First-principles data

Formula, Space group, Functional, Remark, Result
Bi2CaSrO6, R3, PBEsol, -, direction-averaged optical dielectric constant 5.138; polarization-averaged long-wavelength refractive index 2.267; birefringence (n_e − n_o) 0.005
rubidium hexafluorotantalate, Fm-3m, PBEsol+D3(BJ)-ATM, -, direction-averaged optical dielectric constant 1.730; polarization-averaged long-wavelength refractive index 1.315; birefringence (n_e − n_o) 0.000
Zn4CdSSe4, I-4m2, PBEsol, doubtful, direction-averaged optical dielectric constant 7.317; polarization-averaged long-wavelength refractive index 2.705
MgCdPbZnSe4, I-4, PBEsol, -, direction-averaged optical dielectric constant 7.189; polarization-averaged long-wavelength refractive index 2.681
Zn2SrCl5F, Cm, r2SCAN, -, direction-averaged optical dielectric constant 2.495; polarization-averaged long-wavelength refractive index 1.579
GaInZnSe4, I-4, PBEsol, doubtful, direction-averaged optical dielectric constant 8.251; polarization-averaged long-wavelength refractive index 2.873
Hg2Mg2SeTe3, P-4m2, HLE16, doubtful, direction-averaged optical dielectric constant 6.494; polarization-averaged long-wavelength refractive index 2.548
LaGaSe2, Pmc21, PBEsol, doubtful, direction-averaged optical dielectric constant 13.60; polarization-averaged long-wavelength refractive index 3.688